First-principles data

- an intermediate of the gas-phase ligand exchange NbCp(CO)4 + AlH3 → NbH(CO)4 + AlH2Cp, singlet, with both the old and the new bonds: ωB97M-V//ωB97X-D3(BJ) (remark: not checked against measurements) enthalpy at 298 K relative to the separated reactants 37.0 kJ/mol
- reactant complex of the gas-phase protolysis SiH3N(CH3)2 + CH3C(O)OH → SiH2(N(CH3)2)(OC(CH3)(O)) + H2, singlet: PBE0-D3(BJ)//ωB97X-D3(BJ) (remark: not checked against measurements) enthalpy at 298 K relative to the separated reactants -39.3 kJ/mol
- the product complex of the gas-phase ligand exchange Sc(N(CH3)2)3 + Al(CH3)3 → Sc(N(CH3)2)2(CH3) + Al(N(CH3)2)(CH3)2, singlet: ωB97M-V//ωB97X-D3(BJ) (remark: not checked against measurements) enthalpy at 298 K relative to the separated reactants -229.1 kJ/mol
- intermediate of the proton-transfer (protolysis) reaction Ta(OH)2Br3 + H2O → Ta(OH)3Br2 + HBr in the gas phase, singlet, whose only reacting bonds are the old H-O and the new Ta-O: PBE0-D3(BJ)//ωB97X-D3(BJ) (remark: not checked against measurements) enthalpy at 298 K relative to the separated reactants -12.3 kJ/mol
- initial complex formed between MoI4 and H2O in the gas phase before the oxidative-addition step that yields MoH(OH)I4, triplet: ωB97M-V//ωB97X-D3(BJ) (remark: not checked against measurements) enthalpy at 298 K relative to the separated reactants -52.1 kJ/mol
- the product complex of the gas-phase ligand exchange W(CH3)Cl4 + Al(CH3)3 → W(CH3)2Cl3 + Al(CH3)2Cl, doublet: PW6B95-D3(BJ)//ωB97X-D3(BJ) (remark: not checked against measurements; strong spin-orbit coupling is left out) enthalpy at 298 K relative to the separated reactants -135.2 kJ/mol
- initial complex of WO(CH3)Cl3 with Al(CH3)3 on the gas-phase ligand-exchange pathway to WO(CH3)2Cl2 + Al(CH3)2Cl, singlet: ωB97M-V//ωB97X-D3(BJ) (ωB97X-V for some structures) (remark: not checked against measurements) enthalpy at 298 K relative to the separated reactants -38.9 kJ/mol
- intermediate of the proton-transfer (protolysis) reaction Ta(OH)3Cl2 + H2O → Ta(OH)4Cl + HCl in the gas phase, singlet, whose only reacting bonds are the old H-O and the new Ta-O, off the path: ωB97M-V//ωB97X-D3(BJ) (remark: not checked against measurements) enthalpy at 298 K relative to the separated reactants -2.3 kJ/mol
- the reactant complex of the gas-phase ligand exchange NiHCl + BH3 → NiH2 + BH2Cl, triplet: ωB97M-V//ωB97X-D3(BJ) (remark: not checked against measurements) enthalpy at 298 K relative to the separated reactants -208.5 kJ/mol
- reactant complex of the gas-phase reaction MoO2(acac)2 + SiH3NHSiH3 → MoO2(N(SiH3)2)(acac) + Hacac, singlet; second reactant: a molecular model of an imide bridge; surface modeled: silicon nitride; Hacac: acetylacetone (enol), acac: acetylacetonate: PW6B95-D3(BJ)//ωB97X-D3(BJ) (remark: not checked against measurements) enthalpy at 298 K relative to the separated reactants -35.8 kJ/mol
- intermediate of the gas-phase ligand exchange Al(CH3)2Cl + Al(N(CH3)2)3 → Al(N(CH3)2)(CH3)2 + Al(N(CH3)2)2Cl, singlet, with both the old and the new bonds: r2SCAN-D4//ωB97X-D3(BJ) (remark: not checked against measurements) enthalpy at 298 K relative to the separated reactants -176.6 kJ/mol
- reactant complex of the gas-phase oxidative addition Ru(Me-amd)2(CO) + CH3CH2I → Ru(Me-amd)2(C2H5)I(CO), singlet; Me-amd: N,N'-dimethylacetamidinate: ωB97M-V//ωB97X-D3(BJ) (remark: not checked against measurements) enthalpy at 298 K relative to the separated reactants -71.7 kJ/mol
- product complex of the gas-phase protolysis Al(CH3CH(CH3)O)(CH3)2 + CH3CH2OH → Al(CH3CH2O)(CH3)2 + CH3CH(CH3)OH, singlet: PBE0-D3(BJ)//ωB97X-D3(BJ) (remark: not checked against measurements) enthalpy at 298 K relative to the separated reactants -87.0 kJ/mol
- entrance-channel complex of the gas-phase YCl3 + HI → YCl2I + HCl protolysis, singlet: PBE0-D3(BJ)//ωB97X-D3(BJ) (remark: not checked against measurements) enthalpy at 298 K relative to the separated reactants -54.2 kJ/mol
- reactant complex of the gas-phase protolysis TaH3Cp2 + HCOOH → TaH2(HCOO)Cp2 + H2, singlet: ωB97M-V//ωB97X-D3(BJ) (remark: not checked against measurements) enthalpy at 298 K relative to the separated reactants -38.3 kJ/mol
- intermediate of the gas-phase ligand exchange TaH3Cp2 + AlCl3 → TaH3CpCl + AlCpCl2, singlet, with both the old and the new bonds: ωB97M-V//ωB97X-D3(BJ) (remark: not checked against measurements) enthalpy at 298 K relative to the separated reactants 61.6 kJ/mol